[HSE06+D3(BJ)] TeSe2 in C2: computed widest gap near the Fermi level = 1.223 eV, computed gap between filled and empty levels = 1.223 eV
[PET-OMat-S+D3(BJ) (machine-learned potential)] In2GaAl5N8 in Cm, neutral nitrogen-site vacancy (site 8 of 8), 32-atom host supercell, chemical potentials taken from the elemental phases: formation energy = 3.77 eV
[PBEsol] La3Ni7Cu2 in C2/m: density of states within about 0.4 eV of the Fermi level = 0.657 states/eV per atom
[r²SCAN+rVV10] ScInAl2N4 in C2/m, Hg substituting for Al, 1 in 8 (remark: doubtful: it includes the strain energy of another functional's geometry): substitution energy = 7.41 eV
[PBEsol] Mg4PdAu2 in R-3m, (0001) surface, t_film = 14.6 Å: density of states within about 0.2 eV of the Fermi level = 0.370 states/eV per atom
[optB88-vdW] RuIr2NiAl4 in P4mm, neutral iridium-site vacancy (8-fold site), supercell of 32 atoms: density of states within about 0.4 eV of the Fermi level = 0.310 states/eV per atom
[HSE03+SOC] AuAsTe in Cm, (010) surface, t_film = 8.0 Å (remark: doubtful: it includes the strain energy of another functional's geometry): surface energy = 0.65 J/m²
[HSEsol] IrRhCoAl3 in P4mm, (110) surface, t_film = 6.2 Å: density of states within about 0.2 eV of the Fermi level = 0.248 states/eV per atom, spin polarisation near the Fermi level = -21.02 %, largest spin moment on one atom = 1.722 μB
[PBEsol] Zn3GaAlN4 in Cc, neutral gallium-site vacancy, supercell of 36 atoms (remark: doubtful: the moment doesn't fit the electron count, so bands are partly filled on this k-mesh): net spin moment of the cell = 1.623 μB, largest spin moment on one atom = 0.394 μB
[r2SCAN] strontium tellurate (SrTeO4) in C2/c, (001) surface, t_film = 8.2 Å: ionization energy = 5.97 eV
[PET-OMat-S (machine-learned potential)] Sc5Co in C2/m (remark: without LO-TO splitting): highest zone-center phonon = 235 cm⁻¹
[HSE06] MgRuNiAl in F-43m, (110) surface, 8.4 Å film: work function = 4.30 eV
[r²SCAN+SOC] Ba2Au3Ge in Pmm2, palladium on the gold site (next to 3 Au), 4.17% Pd-doped: density of states within about 0.4 eV of the Fermi level = 0.494 states/eV per atom
[PBEsol] Hf2MoO6 in C2/m: volume = 10.9 Å³ per atom
[PBEsol] La2Zn3AlGe4 in P-4m2: formation energy = -0.46 eV per atom
[EAM (force field)] CoNiCu3 in Cm: elastic constant C44 = 53.49 GPa, Poisson's ratio (Hill average) = 0.297, longitudinal speed of sound in a polycrystal = 4.954 km/s, transverse speed of sound in a polycrystal = 2.662 km/s, elastic Debye temperature = 392.2 K
[HSE06] CaZrIr2 in P4/mmm, (110) surface, t_film = 11.4 Å (remark: doubtful: it includes the strain energy of another functional's geometry): surface energy = 1.77 J/m²
[BEEF-vdW] HfZrNb2N4 in P-6m2, carbon on the nitrogen site (next to 3 Nb and 3 Zr), 1/16 substitution: density of states within about 0.4 eV of the Fermi level = 0.385 states/eV per atom
[PBEsol] Ca8PN4 in F-43m, (001) surface, t_film = 15.7 Å: density of states within about 0.2 eV of the Fermi level = 0.232 states/eV per atom
[PBEsol+D3] CsCuF3 in P4/mbm, (100) surface, t_film = 12.9 Å: magnetic moment = 0.01 μB per atom
[HSE06] rubidium calcium trichloride (RbCaCl3) in R3c, neutral rubidium interstitial, supercell of 30 atoms: computed widest gap near the Fermi level = 6.420 eV, computed gap between filled and empty levels = 0.000 eV
[PBEsol] Ca3Fe3Si2SbO14 in P321 (remark: not the ground state): largest spin moment on one atom = 3.743 μB
[r2SCAN] Sr2ScZrO6 in P21/c, (010) surface, t_film = 5.8 Å: surface energy = 1.15 J/m²
[optB88-vdW] Bi2Te3-type indium sesquitelluride in R-3m, nanosheet, 2 ML: work function = 5.37 eV